Calculated properties

compound & system & theory & remark & result \\
\hline
clean Si$_{0.5}$Ge$_{0.5}$(100)-p(2×2) with buckled dimers & surface Ge atom (bonded to 3 Si; level with the surface's top heavy atom) & r2SCAN+rVV10 & one random arrangement of the alloy & shortest Ge–Si bond 2.44 angstrom; longest Ge–Si bond 2.50 angstrom \\
amorphous indium gallium zinc oxide with an atomic ratio of In:Ga:Zn = 1:1:4 & O atom (bonded to 2 In and 2 Zn; 3.02 Å from the defect) at interstitial H (charge -1; as a hydroxyl; nearest metals Zn at 2.4 Å, Zn at 2.4 Å, Ga at 3.1 Å, In at 3.4 Å and Ga at 3.4 Å) & HSE06 on r2SCAN geometries & such values missed their lab check; a learned potential made the glass; metals trap two of the electrons, and in HSE06 such forms are almost never as stable as charge +1 & ¹⁷O QCC (C_Q) -3.28 MHz \\
amorphous In-Zn-O with In:Zn = 1:1 & O atom (neighbours Zn at 1.93 Å (which has 4 O), Zn at 1.99 Å (4 O), Zn at 2.06 Å (4 O), In at 2.15 Å (6 O); 2.69 Å from the defect) at interstitial H (charge -1; as H on metal; nearest metals Zn at 1.7 Å, Zn at 1.8 Å, In at 2.8 Å, Zn at 2.9 Å and Zn at 3.1 Å) & HSE06 on r2SCAN geometries & such values missed their lab check; a learned potential made the glass; usually not the lowest form at this charge & ¹⁷O QCC (C_Q) -2.89 MHz; quadrupole asymmetry parameter η 0.44 \\
SiF$_2$ on p(2×2)-O/Ru(0001), 0.25 ML O in hcp hollows & 0.99 intact molecules per nm² & r2SCAN+rVV10 & a bond of the surface opens & E$_{def}$,surf 1.41 eV; E$_{def}$(adsorbate) 0.01 eV; interaction energy (E$_{int}$) of the distorted fragments, adsorbate and surface -4.72 eV; adsorption energy contribution from nonlocal vdW correlation -0.27 eV; ΔZPE of adsorption 0.08 eV; highest adsorbate harmonic frequency 893 cm-1 \\